Computed values

r²SCAN run on AcB6 in P6/mmm finished: transparency bandwidth above the lowest plasmon energy = 0.68 eV, spectral bandwidth of optical hyperbolicity = 0.00 eV, C* (CIE L*C*h) = 21, lightness in CIE L*a*b* colour space = 44, red–green coordinate a* = -5, b* component in CIE L*a*b* color space = -21